Simulation summary

According to revPBE, the orthorhombic SnFeAs (1 0 0) surface [Pmn2₁] (7.5 Å slab) (remark: doubtful) has a density of electronic states g(E) within roughly 0.2 eV on either side of the Fermi level of 0.599 states/eV per atom.